Relaxed structures from a DFT study of Cu on Mg's site in MgO (Fm-3m)

They can include metastable forms and reference structures, such as a clean host or a free molecule. Learned potentials proposed many of the starting structures, and made any amorphous part.

A periodic cell (CuMg79O80, charge -1), relaxed in HSE06:
160
Lattice="4.2038 8.4076 -8.4076 8.4076 8.4076 4.2038 8.4076 -8.4076 4.2038" pbc="T T T"
Mg 4.203 6.331 -6.332
O 6.305 6.306 -6.306
Mg 6.279 8.408 -6.332
O 8.42 8.408 -6.294
O 8.394 2.113 -4.205
Mg 10.535 2.076 -4.204
O 2.102 4.204 -4.204
Mg 4.202 4.207 -4.205
O 6.305 4.206 -4.204
Mg 8.409 4.201 -4.206
O 10.499 4.218 -4.204
O 4.203 6.295 -4.19
Mg 6.3 6.31 -4.208
O 8.405 6.306 -4.204
Mg 10.505 6.306 -4.205
O 6.315 8.408 -4.191
Mg 8.401 8.408 -4.208
O 10.511 8.408 -4.201
O 8.405 10.509 -4.204
Mg 10.504 10.509 -4.205
O 10.499 12.598 -4.204
Mg 6.306 0 -2.102
O 8.394 0 -2.093
Mg 10.535 0 -2.129
O 2.102 2.102 -2.101
Mg 4.2 2.098 -2.096
O 6.306 2.104 -2.102
Mg 8.411 2.098 -2.108
O 10.51 2.102 -2.102
Mg 12.611 2.076 -2.128
O 14.713 2.102 -2.102
O 4.204 4.201 -2.101
Mg 6.306 4.204 -2.102
O 8.408 4.201 -2.103
Mg 10.514 4.201 -2.106
O 12.611 4.218 -2.091
Mg 14.709 4.201 -2.106
O 6.306 6.304 -2.102
Mg 8.407 6.301 -2.104
O 10.51 6.307 -2.104
Mg 12.61 6.306 -2.097
O 14.711 6.307 -2.102
Mg 16.819 6.309 -2.097
Mg 6.306 8.408 -2.102
O 8.41 8.408 -2.107
Mg 10.512 8.408 -2.102
O 12.614 8.408 -2.103
Mg 14.713 8.408 -2.104
Mg 8.407 10.514 -2.104
O 10.51 10.508 -2.104
Mg 12.61 10.509 -2.097
O 14.711 10.508 -2.102
Mg 16.819 10.506 -2.097
Mg 10.514 12.615 -2.106
O 12.611 12.598 -2.091
Mg 14.709 12.615 -2.106
O 12.611 0 -1.98
Mg 6.308 -2.107 0
O 8.408 -2.102 -0.003
Mg 10.514 -2.098 -0.004
Cu 0 0 0
O 2.224 0 0.001
Mg 4.226 0 0.001
O 6.31 0 0.003
Mg 8.411 0 -0.006
O 10.497 0 0.013
Mg 12.61 0 0.022
Mg 2.076 2.076 0
O 4.217 2.113 0.001
Mg 6.308 2.107 0
O 8.408 2.102 -0.003
Mg 10.514 2.098 -0.004
O 12.61 2.113 0.013
Mg 14.707 2.098 -0.004
Mg 4.202 4.201 0.002
O 6.307 4.206 0
Mg 8.41 4.207 0.001
O 10.509 4.204 0
Mg 12.609 4.201 -0.002
O 14.712 4.201 0
Mg 16.817 4.206 -0.002
Mg 6.312 6.31 0.004
O 8.409 6.295 -0.014
Mg 10.505 6.309 0.004
O 12.611 6.306 0.003
Mg 14.711 6.301 0
O 16.802 6.295 -0.001
Mg 18.943 6.331 0
Mg 8.409 8.408 -0.022
O 10.522 8.408 -0.013
Mg 12.608 8.408 0.006
O 14.709 8.408 -0.003
Mg 16.793 8.408 -0.002
O 18.795 8.408 -0.001
Mg 10.505 10.506 0.004
O 12.611 10.509 0.003
Mg 14.711 10.514 0
O 8.408 8.408 1.98
O 4.204 -4.204 2.102
Mg 6.31 -4.207 2.106
O 8.408 -4.19 2.091
Mg 10.505 -4.207 2.106
Mg 4.2 -2.098 2.097
O 6.308 -2.1 2.102
Mg 8.409 -2.101 2.097
O 10.509 -2.1 2.104
Mg 12.612 -2.107 2.104
Mg 6.306 0 2.104
O 8.405 0 2.103
Mg 10.507 0 2.102
O 12.609 0 2.106
Mg 4.2 2.098 2.097
O 6.308 2.1 2.102
Mg 8.409 2.101 2.097
O 10.509 2.1 2.104
Mg 12.612 2.107 2.104
O 14.713 2.104 2.102
O 4.204 4.204 2.102
Mg 6.31 4.207 2.106
O 8.408 4.19 2.091
Mg 10.505 4.207 2.106
O 12.611 4.206 2.103
Mg 14.713 4.204 2.102
O 16.815 4.206 2.101
O 6.306 6.305 2.102
Mg 8.408 6.331 2.128
O 10.509 6.305 2.102
Mg 12.608 6.31 2.108
O 14.713 6.303 2.102
Mg 16.819 6.31 2.096
O 18.917 6.305 2.101
Mg 10.484 8.408 2.129
O 12.625 8.408 2.093
O 8.408 -6.183 4.204
Mg 8.408 -4.181 4.204
O 10.52 -4.19 4.204
O 8.408 -2.095 4.204
Mg 10.514 -2.101 4.205
O 12.614 -2.102 4.204
Mg 8.408 0 4.204
O 10.508 0 4.201
Mg 12.617 0 4.208
O 14.704 0 4.191
O 8.408 2.095 4.204
Mg 10.514 2.101 4.205
O 12.614 2.102 4.204
Mg 14.719 2.098 4.208
O 16.816 2.113 4.19
Mg 8.408 4.181 4.204
O 10.52 4.19 4.204
Mg 12.61 4.206 4.206
O 14.714 4.201 4.204
Mg 16.817 4.201 4.205
O 8.408 6.183 4.204
Mg 10.484 6.331 4.204
O 12.625 6.295 4.205
O 12.599 0 6.294
Mg 14.74 0 6.332
O 14.714 2.102 6.306
Mg 16.815 2.076 6.332

A periodic cell (CuMg79O80, net moment 1 μB), relaxed in HSE06:
160
Lattice="4.2038 8.4076 -8.4076 8.4076 8.4076 4.2038 8.4076 -8.4076 4.2038" pbc="T T T"
Mg 4.204 6.29 -6.329
O 6.303 6.304 -6.311
Mg 6.307 8.408 -6.322
O 8.408 2.104 -4.203
Mg 10.522 2.111 -4.203
O 2.102 4.204 -4.204
Mg 4.203 4.202 -4.206
O 6.305 4.205 -4.204
Mg 8.407 4.207 -4.204
O 10.501 4.22 -4.203
O 4.205 6.313 -4.216
Mg 6.303 6.306 -4.21
O 8.402 6.31 -4.206
Mg 10.504 6.312 -4.204
O 6.296 8.408 -4.215
Mg 8.403 8.408 -4.208
O 10.507 8.408 -4.204
O 8.402 10.505 -4.206
Mg 10.504 10.503 -4.204
O 10.501 12.595 -4.203
O 12.611 0 -2.166
Mg 6.306 0 -2.102
O 8.407 0 -2.105
Mg 10.508 0 -2.118
O 2.099 2.104 -2.097
Mg 4.202 2.104 -2.099
O 6.306 2.103 -2.102
Mg 8.409 2.104 -2.105
O 10.512 2.104 -2.107
Mg 12.611 2.118 -2.126
O 14.71 2.104 -2.108
O 4.205 4.208 -2.104
Mg 6.306 4.206 -2.102
O 8.407 4.208 -2.099
Mg 10.509 4.211 -2.103
O 12.611 4.22 -2.095
Mg 14.713 4.21 -2.104
O 6.306 6.309 -2.102
Mg 8.405 6.307 -2.101
O 10.505 6.312 -2.098
Mg 12.61 6.312 -2.096
O 14.714 6.31 -2.099
Mg 16.817 6.305 -2.098
Mg 6.306 8.408 -2.102
O 8.403 8.408 -2.101
Mg 10.506 8.408 -2.099
O 12.608 8.408 -2.097
Mg 14.713 8.408 -2.099
O 16.816 8.408 -2.098
Mg 8.405 10.508 -2.101
O 10.505 10.503 -2.098
Mg 12.61 10.504 -2.096
O 14.714 10.505 -2.099
Mg 16.817 10.51 -2.098
Mg 10.509 12.605 -2.103
O 12.611 12.595 -2.095
Mg 14.713 12.606 -2.104
Mg 6.306 -2.103 -0.002
O 8.41 -2.099 -0.005
Mg 10.512 -2.102 -0.007
Cu 0 0 0
O 2.118 0 0
Mg 4.213 0 -0.001
O 6.307 0 -0.002
Mg 8.41 0 -0.007
O 10.52 0 -0.013
Mg 12.612 0 0.001
Mg 2.089 2.111 -0.001
O 4.203 2.104 -0.001
Mg 6.306 2.103 -0.002
O 8.41 2.099 -0.005
Mg 10.512 2.102 -0.007
O 12.612 2.095 -0.012
Mg 14.711 2.102 -0.006
Mg 4.204 4.207 0
O 6.306 4.205 0
Mg 8.408 4.202 0.002
O 10.509 4.204 0
Mg 12.611 4.205 -0.002
O 14.713 4.203 0
Mg 16.815 4.201 0
Mg 6.308 6.306 0.006
O 8.407 6.313 0.012
Mg 10.507 6.306 0.007
O 12.609 6.309 0.005
Mg 14.713 6.305 0.002
O 16.816 6.303 0.001
Mg 18.93 6.297 0.001
Mg 8.407 8.408 -0.001
O 10.499 8.408 0.013
Mg 12.609 8.408 0.007
O 14.712 8.408 0.002
Mg 16.806 8.408 0.001
O 18.901 8.408 0
Mg 10.507 10.509 0.007
O 12.609 10.506 0.005
Mg 14.713 10.51 0.002
O 4.204 -4.204 2.102
Mg 6.306 -4.198 2.104
O 8.408 -4.187 2.095
Mg 10.51 -4.197 2.103
Mg 4.202 -2.102 2.098
O 6.305 -2.097 2.099
Mg 8.409 -2.096 2.096
O 10.514 -2.096 2.098
Mg 12.614 -2.1 2.101
O 4.203 0 2.098
Mg 6.306 0 2.099
O 8.411 0 2.097
Mg 10.513 0 2.099
O 12.616 0 2.101
Mg 4.202 2.102 2.098
O 6.305 2.097 2.099
Mg 8.409 2.096 2.096
O 10.514 2.096 2.098
Mg 12.614 2.1 2.101
O 14.713 2.099 2.102
O 4.204 4.204 2.102
Mg 6.306 4.198 2.104
O 8.408 4.187 2.095
Mg 10.51 4.197 2.103
O 12.612 4.2 2.099
Mg 14.713 4.202 2.102
O 16.814 4.2 2.104
O 6.309 6.304 2.108
Mg 8.408 6.29 2.125
O 10.507 6.303 2.107
Mg 12.61 6.304 2.105
O 14.713 6.304 2.102
Mg 16.817 6.304 2.099
O 18.92 6.303 2.097
Mg 10.511 8.408 2.118
O 12.612 8.408 2.105
O 8.408 8.408 2.166
O 8.408 -6.209 4.204
Mg 8.408 -4.172 4.204
O 10.518 -4.187 4.203
O 8.408 -2.092 4.204
Mg 10.515 -2.096 4.204
O 12.617 -2.097 4.206
Mg 8.408 0 4.204
O 10.512 0 4.204
Mg 12.616 0 4.208
O 14.723 0 4.215
O 8.408 2.092 4.204
Mg 10.515 2.096 4.204
O 12.617 2.097 4.206
Mg 14.716 2.102 4.21
O 16.814 2.095 4.216
Mg 8.408 4.172 4.204
O 10.518 4.187 4.203
Mg 12.612 4.201 4.204
O 14.714 4.203 4.204
Mg 16.816 4.205 4.206
O 8.408 6.209 4.204
Mg 10.497 6.297 4.203
O 12.611 6.303 4.203
Mg 14.712 0 6.322
O 14.716 2.104 6.311
Mg 16.815 2.118 6.329

A periodic cell (CuMg79O80, charge +1, net moment 2 μB), relaxed in HSE06:
160
Lattice="4.2038 8.4076 -8.4076 8.4076 8.4076 4.2038 8.4076 -8.4076 4.2038" pbc="T T T"
Mg 4.204 6.297 -6.297
O 6.299 6.311 -6.312
Mg 6.314 8.408 -6.298
O 8.415 2.091 -4.204
Mg 10.501 2.111 -4.204
O 2.102 4.204 -4.204
Mg 4.203 4.203 -4.203
O 6.304 4.204 -4.205
Mg 8.406 4.205 -4.205
O 10.521 4.196 -4.204
O 4.204 6.317 -4.211
Mg 6.307 6.304 -4.204
O 8.407 6.306 -4.208
Mg 10.507 6.31 -4.205
O 6.294 8.408 -4.213
Mg 8.408 8.408 -4.207
O 10.507 8.408 -4.208
O 8.407 10.509 -4.208
Mg 10.507 10.505 -4.205
O 10.521 12.619 -4.204
O 12.612 0 -2.175
Mg 6.306 0 -2.102
O 8.417 0 -2.114
Mg 10.502 0 -2.094
O 2.095 2.096 -2.096
Mg 4.204 2.104 -2.103
O 6.306 2.1 -2.102
Mg 8.407 2.104 -2.101
O 10.516 2.096 -2.108
Mg 12.611 2.111 -2.094
O 14.707 2.096 -2.109
O 4.202 4.204 -2.1
Mg 6.306 4.204 -2.102
O 8.409 4.204 -2.104
Mg 10.508 4.205 -2.101
O 12.611 4.196 -2.113
Mg 14.714 4.205 -2.1
O 6.306 6.307 -2.102
Mg 8.407 6.303 -2.107
O 10.508 6.306 -2.103
Mg 12.61 6.31 -2.1
O 14.713 6.306 -2.1
Mg 6.306 8.408 -2.102
O 8.405 8.408 -2.109
Mg 10.51 8.408 -2.107
O 12.607 8.408 -2.099
Mg 14.708 8.408 -2.102
O 16.823 8.408 -2.088
Mg 8.407 10.512 -2.107
O 10.508 10.51 -2.103
Mg 12.61 10.505 -2.1
O 14.713 10.51 -2.1
Mg 10.508 12.61 -2.101
O 12.611 12.619 -2.113
Mg 14.714 12.61 -2.1
Mg 6.311 -2.104 0
O 8.412 -2.102 -0.001
Mg 10.509 -2.103 0.001
Cu 0 0 0
O 2.029 0 0
Mg 4.24 0 0
O 6.313 0 -0.003
Mg 8.411 0 0
O 10.523 0 -0.008
Mg 12.612 0 0.036
Mg 2.11 2.111 0
O 4.196 2.091 0
Mg 6.311 2.104 0
O 8.412 2.102 -0.001
Mg 10.509 2.103 0.001
O 12.612 2.091 -0.008
Mg 14.714 2.104 0
Mg 4.205 4.205 0.001
O 6.307 4.204 0.002
Mg 8.408 4.203 -0.001
O 10.509 4.204 0
Mg 12.611 4.205 0.001
O 14.712 4.204 -0.002
Mg 16.814 4.203 -0.001
Mg 6.305 6.304 0
O 8.407 6.317 0.008
Mg 10.51 6.304 -0.001
O 12.607 6.306 0.001
Mg 14.708 6.303 0
O 16.823 6.317 0
Mg 18.909 6.297 0
Mg 8.407 8.408 -0.036
O 10.496 8.408 0.008
Mg 12.608 8.408 0
O 14.706 8.408 0.003
Mg 16.779 8.408 0
O 18.99 8.408 0
Mg 10.51 10.511 -0.001
O 12.607 10.509 0.001
Mg 14.708 10.512 0
O 4.204 -4.204 2.102
Mg 6.305 -4.202 2.1
O 8.408 -4.211 2.113
Mg 10.511 -4.202 2.101
Mg 4.205 -2.103 2.102
O 6.306 -2.102 2.1
Mg 8.409 -2.098 2.1
O 10.511 -2.102 2.103
Mg 12.612 -2.104 2.107
O 4.196 0 2.088
Mg 6.311 0 2.102
O 8.412 0 2.099
Mg 10.509 0 2.107
O 12.614 0 2.11
Mg 4.205 2.103 2.102
O 6.306 2.102 2.1
Mg 8.409 2.098 2.1
O 10.511 2.102 2.103
Mg 12.612 2.104 2.107
O 14.713 2.1 2.102
O 4.204 4.204 2.102
Mg 6.305 4.202 2.1
O 8.408 4.211 2.113
Mg 10.511 4.202 2.101
O 12.61 4.204 2.104
Mg 14.713 4.204 2.102
O 16.817 4.204 2.1
O 6.312 6.311 2.108
Mg 8.408 6.297 2.093
O 10.503 6.311 2.108
Mg 12.612 6.304 2.101
O 14.713 6.307 2.102
Mg 16.815 6.304 2.103
O 18.924 6.311 2.096
Mg 10.517 8.408 2.094
O 12.602 8.408 2.114
O 8.407 8.408 2.175
O 8.408 -6.378 4.204
Mg 8.408 -4.167 4.204
O 10.498 -4.211 4.204
O 8.408 -2.097 4.204
Mg 10.511 -2.098 4.205
O 12.612 -2.102 4.208
Mg 8.408 0 4.204
O 10.512 0 4.208
Mg 12.611 0 4.207
O 14.725 0 4.213
O 8.408 2.097 4.204
Mg 10.511 2.098 4.205
O 12.612 2.102 4.208
Mg 14.712 2.104 4.204
O 16.815 2.091 4.211
Mg 8.408 4.167 4.204
O 10.498 4.211 4.204
Mg 12.613 4.203 4.205
O 14.715 4.204 4.205
Mg 16.816 4.205 4.203
Mg 10.518 6.297 4.204
O 12.604 6.317 4.203
O 8.408 6.378 4.204
Mg 12.61 -2.103 6.305
Mg 14.705 0 6.298
Mg 12.61 2.103 6.305
O 14.72 2.096 6.312
Mg 16.815 2.111 6.297

A periodic cell (CuMg79O80, net moment 1 μB), relaxed in HSE06:
160
Lattice="4.2038 8.4076 -8.4076 8.4076 8.4076 4.2038 8.4076 -8.4076 4.2038" pbc="T T T"
Mg 4.204 6.29 -6.33
O 6.303 6.304 -6.312
Mg 6.308 8.408 -6.324
O 8.408 2.105 -4.204
Mg 10.522 2.11 -4.204
O 2.102 4.204 -4.205
Mg 4.204 4.203 -4.207
O 6.305 4.205 -4.205
Mg 8.408 4.207 -4.205
O 10.502 4.22 -4.204
O 4.205 6.313 -4.217
Mg 6.304 6.306 -4.211
O 8.403 6.31 -4.207
Mg 10.505 6.312 -4.205
O 6.297 8.408 -4.217
Mg 8.404 8.408 -4.209
O 10.508 8.408 -4.205
O 8.403 10.505 -4.207
Mg 10.505 10.504 -4.205
O 10.502 12.595 -4.204
O 12.612 0 -2.168
Mg 6.306 0 -2.103
O 8.407 0 -2.105
Mg 10.508 0 -2.12
O 2.1 2.104 -2.098
Mg 4.203 2.104 -2.1
O 6.306 2.104 -2.103
Mg 8.409 2.104 -2.106
O 10.513 2.104 -2.108
Mg 12.612 2.118 -2.126
O 14.711 2.103 -2.109
O 4.205 4.208 -2.106
Mg 6.306 4.206 -2.103
O 8.407 4.208 -2.1
Mg 10.51 4.21 -2.104
O 12.611 4.22 -2.096
Mg 14.714 4.209 -2.105
O 6.306 6.309 -2.103
Mg 8.406 6.307 -2.102
O 10.506 6.312 -2.099
Mg 12.611 6.311 -2.098
O 14.715 6.31 -2.1
Mg 16.818 6.305 -2.099
Mg 6.306 8.408 -2.103
O 8.404 8.408 -2.102
Mg 10.507 8.408 -2.1
O 12.609 8.408 -2.098
Mg 14.714 8.408 -2.101
O 16.816 8.408 -2.1
Mg 8.406 10.508 -2.102
O 10.506 10.504 -2.099
Mg 12.611 10.504 -2.098
O 14.715 10.505 -2.1
Mg 16.818 10.51 -2.099
Mg 10.51 12.605 -2.104
O 12.611 12.595 -2.096
Mg 14.714 12.606 -2.105
Mg 6.307 -2.103 -0.003
O 8.411 -2.099 -0.006
Mg 10.513 -2.101 -0.008
Cu 0 0 -0.001
O 2.123 0 -0.001
Mg 4.214 0 -0.002
O 6.308 0 -0.003
Mg 8.41 0 -0.007
O 10.52 0 -0.014
Mg 12.613 0 0
Mg 2.091 2.11 -0.002
O 4.204 2.105 -0.002
Mg 6.307 2.103 -0.003
O 8.411 2.099 -0.006
Mg 10.513 2.102 -0.008
O 12.613 2.095 -0.013
Mg 14.711 2.102 -0.007
Mg 4.205 4.207 -0.001
O 6.307 4.205 -0.001
Mg 8.409 4.203 0.001
O 10.51 4.204 -0.001
Mg 12.611 4.205 -0.003
O 14.713 4.202 -0.001
Mg 16.815 4.201 -0.001
Mg 6.309 6.306 0.005
O 8.407 6.313 0.011
Mg 10.507 6.306 0.006
O 12.609 6.309 0.004
Mg 14.713 6.305 0.001
O 16.816 6.303 0
Mg 18.93 6.297 0
Mg 8.407 8.408 -0.002
O 10.5 8.408 0.012
Mg 12.61 8.408 0.005
O 14.712 8.408 0.001
Mg 16.806 8.408 0
O 18.897 8.408 -0.001
Mg 10.507 10.509 0.006
O 12.609 10.506 0.004
Mg 14.713 10.511 0.001
O 4.204 -4.204 2.101
Mg 6.306 -4.198 2.103
O 8.409 -4.188 2.094
Mg 10.51 -4.197 2.102
Mg 4.202 -2.102 2.097
O 6.305 -2.098 2.098
Mg 8.41 -2.096 2.096
O 10.514 -2.096 2.097
Mg 12.614 -2.1 2.1
O 4.204 0 2.098
Mg 6.306 0 2.099
O 8.411 0 2.096
Mg 10.513 0 2.098
O 12.616 0 2.1
Mg 4.202 2.102 2.097
O 6.305 2.098 2.098
Mg 8.41 2.096 2.096
O 10.514 2.096 2.097
Mg 12.614 2.1 2.1
O 14.714 2.099 2.101
O 4.204 4.204 2.101
Mg 6.306 4.198 2.103
O 8.409 4.188 2.094
Mg 10.51 4.197 2.102
O 12.613 4.2 2.098
Mg 14.714 4.202 2.101
O 16.815 4.2 2.103
O 6.309 6.304 2.107
Mg 8.408 6.29 2.124
O 10.507 6.303 2.106
Mg 12.611 6.304 2.104
O 14.714 6.304 2.101
Mg 16.817 6.304 2.098
O 18.92 6.303 2.096
Mg 10.512 8.408 2.118
O 12.613 8.408 2.103
O 8.408 8.408 2.166
O 8.408 -6.211 4.203
Mg 8.408 -4.173 4.203
O 10.518 -4.188 4.202
O 8.408 -2.092 4.203
Mg 10.515 -2.096 4.203
O 12.617 -2.097 4.204
Mg 8.408 0 4.203
O 10.512 0 4.203
Mg 12.616 0 4.207
O 14.723 0 4.215
O 8.408 2.092 4.203
Mg 10.515 2.096 4.203
O 12.617 2.097 4.205
Mg 14.716 2.102 4.209
O 16.815 2.095 4.215
Mg 8.408 4.173 4.203
O 10.518 4.188 4.202
Mg 12.612 4.201 4.203
O 14.715 4.202 4.203
Mg 16.816 4.205 4.205
O 8.408 6.211 4.203
Mg 10.498 6.297 4.202
O 12.612 6.303 4.202
Mg 14.712 0 6.322
O 14.717 2.103 6.31
Mg 16.816 2.118 6.328

A periodic cell (CuMg79O80, charge -1), relaxed in HSE06:
160
Lattice="4.2038 8.4076 -8.4076 8.4076 8.4076 4.2038 8.4076 -8.4076 4.2038" pbc="T T T"
Mg 4.204 6.331 -6.333
O 6.306 6.306 -6.307
Mg 6.279 8.408 -6.333
O 8.421 8.408 -6.294
O 8.395 2.113 -4.206
Mg 10.536 2.076 -4.205
O 2.102 4.204 -4.205
Mg 4.202 4.207 -4.206
O 6.305 4.206 -4.205
Mg 8.41 4.201 -4.207
O 10.499 4.218 -4.205
O 4.203 6.295 -4.191
Mg 6.3 6.31 -4.209
O 8.405 6.306 -4.205
Mg 10.505 6.306 -4.206
O 6.315 8.408 -4.192
Mg 8.402 8.408 -4.209
O 10.512 8.408 -4.202
O 8.405 10.509 -4.205
Mg 10.505 10.509 -4.206
O 10.499 12.598 -4.205
Mg 6.306 0 -2.103
O 8.395 0 -2.094
Mg 10.536 0 -2.13
O 2.102 2.102 -2.102
Mg 4.2 2.098 -2.097
O 6.306 2.104 -2.103
Mg 8.412 2.098 -2.109
O 10.51 2.102 -2.103
Mg 12.612 2.076 -2.129
O 14.713 2.102 -2.103
O 4.204 4.202 -2.102
Mg 6.306 4.204 -2.103
O 8.408 4.201 -2.104
Mg 10.514 4.201 -2.107
O 12.611 4.218 -2.092
Mg 14.709 4.201 -2.107
O 6.306 6.304 -2.103
Mg 8.408 6.301 -2.105
O 10.51 6.307 -2.105
Mg 12.611 6.306 -2.098
O 14.712 6.307 -2.103
Mg 16.819 6.309 -2.098
Mg 6.306 8.408 -2.103
O 8.411 8.408 -2.107
Mg 10.512 8.408 -2.103
O 12.614 8.408 -2.104
Mg 14.713 8.408 -2.105
Mg 8.408 10.514 -2.105
O 10.51 10.508 -2.105
Mg 12.611 10.509 -2.098
O 14.712 10.508 -2.103
Mg 16.819 10.506 -2.098
Mg 10.514 12.615 -2.107
O 12.611 12.598 -2.092
Mg 14.709 12.615 -2.107
O 12.611 0 -1.981
Mg 6.309 -2.107 -0.001
O 8.408 -2.102 -0.004
Mg 10.515 -2.098 -0.005
Cu 0.001 0 -0.001
O 2.224 0 0
Mg 4.226 0 0.001
O 6.311 0 0.002
Mg 8.412 0 -0.007
O 10.498 0 0.012
Mg 12.61 0 0.021
Mg 2.076 2.076 -0.001
O 4.218 2.113 0
Mg 6.309 2.107 -0.001
O 8.408 2.102 -0.004
Mg 10.515 2.098 -0.005
O 12.611 2.113 0.013
Mg 14.708 2.098 -0.005
Mg 4.203 4.201 0.001
O 6.307 4.206 -0.001
Mg 8.41 4.207 0.001
O 10.51 4.204 -0.001
Mg 12.61 4.201 -0.002
O 14.713 4.201 -0.001
Mg 16.817 4.207 -0.003
Mg 6.312 6.31 0.003
O 8.409 6.295 -0.014
Mg 10.505 6.309 0.003
O 12.611 6.306 0.002
Mg 14.711 6.301 -0.001
O 16.802 6.295 -0.002
Mg 18.944 6.331 -0.001
Mg 8.41 8.408 -0.023
O 10.522 8.408 -0.014
Mg 12.608 8.408 0.005
O 14.709 8.408 -0.004
Mg 16.794 8.408 -0.002
O 18.796 8.408 -0.002
Mg 10.505 10.506 0.003
O 12.612 10.509 0.002
Mg 14.711 10.514 -0.001
O 8.409 8.408 1.979
O 4.204 -4.204 2.101
Mg 6.311 -4.207 2.105
O 8.408 -4.19 2.09
Mg 10.506 -4.207 2.105
Mg 4.201 -2.098 2.096
O 6.308 -2.1 2.101
Mg 8.409 -2.101 2.096
O 10.51 -2.1 2.103
Mg 12.612 -2.107 2.103
Mg 6.307 0 2.103
O 8.406 0 2.103
Mg 10.508 0 2.101
O 12.609 0 2.106
Mg 4.201 2.098 2.096
O 6.308 2.1 2.101
Mg 8.409 2.101 2.096
O 10.51 2.1 2.103
Mg 12.612 2.107 2.103
O 14.714 2.104 2.101
O 4.204 4.204 2.101
Mg 6.311 4.207 2.105
O 8.408 4.19 2.09
Mg 10.506 4.207 2.105
O 12.612 4.206 2.102
Mg 14.714 4.204 2.101
O 16.816 4.206 2.1
O 6.307 6.306 2.101
Mg 8.408 6.331 2.127
O 10.51 6.306 2.101
Mg 12.608 6.31 2.107
O 14.714 6.304 2.101
Mg 16.819 6.31 2.095
O 18.918 6.306 2.1
Mg 10.484 8.408 2.128
O 12.625 8.408 2.092
O 8.408 -6.183 4.203
Mg 8.408 -4.181 4.203
O 10.521 -4.19 4.203
O 8.408 -2.095 4.203
Mg 10.515 -2.101 4.204
O 12.615 -2.102 4.203
Mg 8.408 0 4.203
O 10.508 0 4.2
Mg 12.618 0 4.207
O 14.705 0 4.19
O 8.408 2.095 4.203
Mg 10.515 2.101 4.204
O 12.615 2.102 4.203
Mg 14.72 2.098 4.207
O 16.817 2.113 4.189
Mg 8.408 4.181 4.203
O 10.521 4.19 4.203
Mg 12.61 4.207 4.205
O 14.715 4.201 4.203
Mg 16.818 4.201 4.204
O 8.408 6.183 4.203
Mg 10.484 6.331 4.203
O 12.625 6.295 4.204
O 12.599 0 6.293
Mg 14.741 0 6.331
O 14.714 2.102 6.305
Mg 16.816 2.076 6.331
